VWIr$_{4}$ (P2/m, #10), superlattice with a 1 + 1 repeat / r²SCAN / mean distance from W to its 12 nearest neighbours: 2.734 Å / mean distance from V to its 12 nearest neighbours: 2.693 Å
VWB4 (Pmma), 2 + 2 superlattice / r²SCAN / mean distance from W to its 12 nearest neighbours: 2.362 Å